Computed values

[PBEsol] tetragonal TiSiC2 [P-4m2, tetragonal], -1.6% isotropic strain within the (110) plane: Voigt–Reuss–Hill shear modulus = 57.53 GPa, Hill-averaged Young's modulus = 157.3 GPa, E(ε) − E(0) = 3.544 meV atom⁻¹, average in-plane normal stress (+ tensile, − compressive) = -3.048 GPa, Poisson's ratio (Hill) = 0.367
[PBEsol] CaCu5-type YCu5: enthalpy of formation = -0.19 eV/atom